formula & space group & theory & zero-point renormalization of the band gap at fixed lattice parameters [meV] & vibrational correction to E$_{g}$ at 300 K and fixed lattice constants [meV] \\
\hline
NbAu$_{3}$Te$_{4}$ & P-43m, no. 215 & PBEsol's harmonic phonons & -31 & -105 \\
antifluorite Li$_{2}$Te & - & PBEsol's harmonic phonons & -129 & -203 \\